DFT results

Ir3Rh15Al16Ga2 (P1), middle pair by hybrid DFT (HSE06) (remark: doubtful: it includes the strain energy of another functional's geometry) => pair interaction energy (negative = attractive) -0.034 eV